DFT results

| Crystal | Symmetry | Case | Theory | Result |
|---|---|---|---|---|
| TiIrSi | #189 | - | r2SCAN+rVV10 | DOS within ~0.2 eV of EF 0.570 states/eV per atom |
| CaHfPt2 | P4/mmm | on the lattice of CaHfNi2 | DFT-r2SCAN | DOS within ~0.2 eV of EF 0.448 states/eV per atom; mean Fermi speed 6.963 10⁵ m/s; direction-averaged ωp 6.139 eV; bare in-plane plasma frequency ωp,ab 6.259 eV; c-axis Drude plasma frequency 5.891 eV; ρ × λ (directional average) 10.41 10⁻¹⁶ Ω m² |
| Ba2Zn2SnAs | #187 | - | DFT-PBEsol | DOS within ~0.2 eV of EF 0.758 states/eV per atom; G_Hill 20.68 GPa; Young's modulus E in the Hill approximation 53.25 GPa; second-order elastic constant C11 67.32 GPa; second-order elastic constant C12 29.92 GPa; second-order elastic constant C13 31.46 GPa |
| Zr2TaAuN | #123 | - | DFT-PBEsol | DOS within ~0.2 eV of EF 0.553 states/eV per atom; G_Hill 80.70 GPa; Young's modulus E in the Hill approximation 212.7 GPa; second-order elastic constant C11 327.0 GPa; second-order elastic constant C12 95.37 GPa; second-order elastic constant C13 121.0 GPa |
| ScZrRuPt | F-43m | - | DFT-HSE06 | DOS within ~0.2 eV of EF 0.611 states/eV per atom; mean Fermi speed 4.938 10⁵ m/s; second-order elastic constant C11 129.3 GPa; second-order elastic constant C12 194.4 GPa; second-order elastic constant C44 70.54 GPa |
| LaTiNiAs2 | #119 | fixed SrTiNiAs2 cell | DFT-r2SCAN | DOS within ~0.2 eV of EF 0.978 states/eV per atom |
| Ti3Ru | #123 | - | revTPSS | DOS within ~0.2 eV of EF 1.243 states/eV per atom; mean Fermi speed 2.857 10⁵ m/s |
| ordered Si0.5Ge0.375Sn0.125 | #8 | - | WC | DOS within ~0.2 eV of EF 0.038 states/eV per atom |